Nb2Si4C5 [R-3m]
functional: optB88-vdW
density of electronic states g(E) within roughly 0.4 eV on either side of the Fermi level: 0.219 states/eV per atom

Mo3ReS4Se4 [Pm], +1.2% biaxial strain parallel to (001)
functional: PBE
density of electronic states g(E) within roughly 0.4 eV on either side of the Fermi level: 0.269 states/eV per atom